Calculated properties

HSE06-D3(BJ)//r2SCAN+rVV10 run on α-cristobalite SiO2(101) with 4.9 single silanols per nm², reaction O-SiCl3* + H → O-SiCl2* + HCl (ligand's removal by a hydrogen atom; following O-H* + SiCl4 → O-SiCl3* + HCl; the grafted Si is bonded to one O of the surface), 1.63 nm² cell (remark: not checked against measurements) finished: precursor-state adsorption energy before reaction (negative = bound) = -0.05 eV, reaction energy with both reactants and products at infinite separation = 0.31 eV, reaction energy to the adsorbed product state, referenced to the separated reactants, before desorption = -0.02 eV, E_des (product) = 0.33 eV
r2SCAN+rVV10 run on Ge(100)(2×1) with two Cl atoms per dimer (one on each Ge), etch step (*Ge)2(*GeCl)GeCl + Br2(g) → (*Ge)2GeBrCl + *GeBrCl (Br2 breaking the Ge-Ge dimer bond), A_cell = 1.28 nm² (remark: not checked against measurements) finished: adsorption energy of the pre-reaction complex (negative if exothermic) = -0.21 eV, E_rxn (product minus isolated reactants) = -1.01 eV
r2SCAN+rVV10 run on Si(100)-(2×1) passivated with one H per dimer atom (two per dimer), etch step (*Si)SiF3 + HF(g) → *SiH + SiF4(g) (HF breaking the last Si-Si back bond; once the site has reacted with 2 HF), 1.18 nm² slab cell (remark: not checked against measurements) finished: adsorption energy of the unreacted molecule (negative = exothermic) = -0.28 eV, energy of the separated products relative to the separated reactants = -1.50 eV, reaction energy to the adsorbed products, referenced to the separated reactants, excluding desorption = -1.78 eV, reaction energy of the product desorption step = 0.28 eV
rev-vdW-DF2//r2SCAN+rVV10 run on Si₀.₅Ge₀.₅(100)-2×1 capped with one F per dimer atom, etch step (*Si)SiF3 + HF(g) → *SiH + SiF4(g) (HF breaking the last Si-Si back bond; once the site has reacted with 2 F2), Si site starting with three Si–F bonds (1.56, 1.59, 1.60 Å) and one Si–Si bond (2.34 Å), 1.22 nm² periodic cell (remark: not checked against measurements; one random arrangement of the alloy) finished: adsorption energy of the unreacted molecule (negative = exothermic) = -0.43 eV, energy of the separated products relative to the separated reactants = -1.33 eV